{"formula": "amorphous ternary oxide containing gallium and zinc in a mole ratio of 1 to 1", "case": "O atom (neighbours Ga at 1.84 Å (which has 5 O), Ga at 1.88 Å (4 O), Zn at 1.96 Å (4 O)), defect-free, quenched sample 3, 1 eV broadening, energy scale calibrated to ZnO's measured peak", "xc": "r2SCAN with a full core hole", "remark": "not checked against measurements; a learned potential made the glass", "O K-edge absorption cross section at the 1st of 4 peaks [Mb]": 0.69, "O K-edge XAS peak cross-section (peak 2 of 4) [Mb]": 0.99, "absolute height of the 3rd of 4 oxygen K-edge absorption peaks [Mb]": 0.75, "σ_peak (O K-edge, peak 4 of 4) [Mb]": 0.36}